Simulation summary

## amorphous In-Ga-Zn oxide (In:Ga:Zn = 1:2:1), O atom (bonded to 1 In, 1 Ga and 1 Zn; 2.55 Å from the defect) at an O vacancy holding one H (charge -1; as H on metal; the missing O was bonded to 3 Ga; nearest metals In at 1.6 Å, Zn at 1.7 Å, In at 2.6 Å, Ga at 2.7 Å and Zn at 3.9 Å)
r²SCAN results
remark: not checked against measurements; a learned potential made the glass; metals trap two of the electrons, and in HSE06 such forms are almost never as stable as charge +1; without the cell's charged background, about 0.2 eV higher per unit of positive charge; with the core hole its sign may differ
initial-state O 1s binding-energy shift (relative to its element's mean in the defect-free film): -0.12 eV
initial-state O 1s binding-energy shift (relative to the same atom without the defect): 0.03 eV

## SiO2 on the polar faces of GaN, Ga atom (bonded to 3 N at 1.87 to 1.88 Å; 2.4 Å from the defect's centre; 5.7 Å into the GaN from the interface at the Ga face (0001) of GaN) (the lower in binding energy of 2 such) at an N vacancy (charge +3; 5.9 Å into the GaN from the interface at the N face (000-1) of GaN) in a stack
HSE06 ΔSCF results
remark: atoms' shifts narrowly missed their lab check; one small model of the interface; not converged with the cell's size
core-level Ga 2p binding-energy shift (relative to the mean line inside the GaN without the defect): 1.87 eV

## clean (100)-oriented TiN surface, full inhibitor layer of isopropanol (bound by iPrOH → C3H7O* + ½ H2), 1.78 nm² cell, 5.0 molecules per nm²
r2SCAN+rVV10 results
remark: this method missed its lab check on layers' densities and losses; its electronic state is in doubt
mean reaction energy per molecule: -1.55 eV
reaction energy of putting back the most weakly held molecule: -1.43 eV

## gaseous SiMe3(NC4H8)⁺, doublet, cation of: trimethyl(pyrrolidino)silane
ωB97X-D3(BJ) results
zero-point energy: 6.293 eV